DFT results

Crystal & Space group & Method & Result \\
\hline
Mo2ZnN & P-3m1 & r²SCAN & ΔE_f -0.2 eV/atom \\
Cs2AgAuS2 & Pmma & HSE06 & calculated E_g^dir 2.81 eV \\
K2MnS2 & Ibam & r²SCAN & mass density 2.46 g/cc; decomposition energy ΔE_d (compound minus competing phases) -41 meV atom⁻¹; cohesive energy (E_coh) 3.52 eV/atom \\
PdICl & P3m1 & r2SCAN+rVV10 & ΔE_f -0.4 eV/atom \\